Simulation summary

At the DFT (PBE) level, ordered Ge0.25Sn0.75O2 in Cmmm shows a volume of 11.9 Å³/atom.

At the DFT (PBEsol) level, Ag3AsSe3 in R3c (+1% equibiaxial strain in (0001)) shows a strain normal to the (0001) plane of -1.443 %.